Simulation summary

Calculations on the removal of one surface atom as SCl2(g) on monolayer MoS₂ with 8.6 × 10¹⁴ cm⁻² of its sulfur atoms replaced by chlorine (lateral cell area of 1.40 nm²) with r2SCAN+rVV10 (remark: not checked against measurements; a rebuilt layer, which a real surface needn't reach; an upper bound) yield a minimum removal energy over the sites sampled, any ligands coming from the surface of 8.08 eV.

With rev-vdW-DF2//r2SCAN+rVV10, we obtain for the removal of one surface atom as AlI2(g) on I-covered Al(111) at a coverage of 10.9 I atoms/nm², starting from the clean surface (lateral cell area of 0.83 nm²) (remark: not checked against measurements; a rebuilt layer, which a real surface needn't reach; an upper bound) a minimum removal energy over the sites sampled, any ligands coming from the surface of 1.99 eV.

Calculations on the removal of one surface atom as Mo(g) on F-covered Mo(100) at a coverage of 7.6 F atoms/nm², starting from the clean surface (lateral cell area of 0.79 nm²) with r2SCAN+rVV10 (remark: not checked against measurements; an upper bound; r2SCAN+rVV10's magnetism here may be an artefact) yield a minimum removal energy over the sites sampled, any ligands coming from the surface of 6.75 eV.

With HSE06//r2SCAN+rVV10, we obtain for the removal of one surface atom as SiI4(g) on partially I-substituted Si(100)-(2×1):H (one H per dimer atom, 3.4 H nm⁻² exchanged for I) (lateral cell area of 1.18 nm²) (remark: not checked against measurements; an upper bound) a minimum removal energy over the sites sampled, any ligands coming from the surface of 7.02 eV.

With HSE06//r2SCAN+rVV10, we obtain for the removal of one surface atom as H2O(g) on rearranged form of hydroxylated hexagonal La2O3(0001), with OH, after adsorbing 3.3 HF per nm² (1.20 nm² cell) (remark: not checked against measurements; a rebuilt layer, which a real surface needn't reach; an upper bound) a minimum removal energy over the sites sampled, any ligands coming from the surface of 1.03 eV.

With r2SCAN+rVV10, we obtain for the removal of one surface atom as Ru(g) on H-covered Ru(0001) at a coverage of 11.9 H atoms/nm², starting from the clean surface (lateral cell area of 0.76 nm²) (remark: not checked against measurements; an upper bound) a minimum removal energy over the sites sampled, any ligands coming from the surface of 8.39 eV.

Calculations on the removal of one surface atom as SiH(g) on Si0.5Ge0.5(100)-(2×1), with one H on each dimer atom, after adsorbing 0.8 O per nm² (1.23 nm² cell) with rev-vdW-DF2//r2SCAN+rVV10 (remark: not checked against measurements; a rebuilt layer, which a real surface needn't reach; an upper bound; one random arrangement of the alloy) yield a minimum removal energy over the sites sampled, any ligands coming from the surface of 5.18 eV.

With rev-vdW-DF2//r2SCAN+rVV10, we obtain for the removal of one surface atom as Ir(g) on Br-covered Ir(111) at a coverage of 5.2 Br atoms/nm², starting from the clean surface (lateral cell area of 0.76 nm²) (remark: not checked against measurements; an upper bound) a minimum removal energy over the sites sampled, any ligands coming from the surface of 8.29 eV.

With HSE06//r2SCAN+rVV10, we obtain for the removal of one surface atom as H2O(g) on α-Al₂O₃(0001) bearing 15.3 bridging OH groups per nm², after uptake of 0.7 HF per nm² (lateral cell area of 1.37 nm²) (remark: not checked against measurements; a rebuilt layer, which a real surface needn't reach; an upper bound) a minimum removal energy over the sites sampled, any ligands coming from the surface of 0.45 eV.

Calculations on the removal of one surface atom as TiH(g) on initially bare TiN(100), after adsorbing 5.6 H per nm² (0.71 nm² cell) with rev-vdW-DF2//r2SCAN+rVV10 (remark: not checked against measurements; a rebuilt layer, which a real surface needn't reach; an upper bound) yield a minimum removal energy over the sites sampled, any ligands coming from the surface of 7.78 eV.

With rev-vdW-DF2//r2SCAN+rVV10, we obtain for the removal of one surface atom as SiF3(g) on 4H-SiC(0001), with one H on each top Si atom, after adsorbing 6.1 HF per nm² (lateral cell area of 0.98 nm²) (remark: not checked against measurements; a rebuilt layer, which a real surface needn't reach; an upper bound; on the hexagonally stacked one of this polytype's two terraces) a minimum removal energy over the sites sampled, any ligands coming from the surface of 3.28 eV.

With HSE06//r2SCAN+rVV10, we obtain for the removal of one surface atom as ZnBr2(g) on otherwise bare amorphous InGaZnO₄ slab carrying 6.0 adsorbed HBr per nm² (lateral cell area of 1.16 nm²) (remark: not checked against measurements; a rebuilt layer, which a real surface needn't reach; an upper bound; one patch of a glass that a learned potential made) a minimum removal energy over the sites sampled, any ligands coming from the surface of 1.32 eV.

With rev-vdW-DF2//r2SCAN+rVV10, we obtain for the removal of one surface atom as GeCl(g) on Cl adsorbed on clean Ge(100)-p(2×2) with tilted dimers, 1.6 atoms/nm² (lateral cell area of 1.28 nm²) (remark: not checked against measurements; an upper bound) a minimum removal energy over the sites sampled, any ligands coming from the surface of 3.72 eV.

Calculations on the removal of one surface atom as H2O(g) on initially bare bixbyite In2O3(111), after adsorbing 6.8 HF per nm² (1.78 nm² cell) with RPBE//r2SCAN+rVV10 (remark: not checked against measurements; a rebuilt layer, which a real surface needn't reach; an upper bound) yield a minimum removal energy over the sites sampled, any ligands coming from the surface of 0.39 eV.

With rev-vdW-DF2//r2SCAN+rVV10, we obtain for the removal of one surface atom as RuF5(g) on bare RuAl(110) following fluorine adsorption, 8.0 × 10¹⁴ cm⁻² F added (lateral cell area of 1.00 nm²) (remark: not checked against measurements; a rebuilt layer, which a real surface needn't reach; an upper bound; its electronic state is in doubt; r2SCAN+rVV10's magnetism here may be an artefact) a minimum removal energy over the sites sampled, any ligands coming from the surface of 14.16 eV.

Calculations on the removal of one surface atom as SiCl4(g) on reorganized amorphous Si₃N₄ surface with NH₂ and NH terminations after HCl adsorption to a coverage of 5.2 nm⁻² (lateral cell area of 1.16 nm²) with HSE06//r2SCAN+rVV10 (remark: not checked against measurements; a rebuilt layer, which a real surface needn't reach; an upper bound; one patch of a glass that a learned potential made) yield a minimum removal energy over the sites sampled, any ligands coming from the surface of 3.58 eV.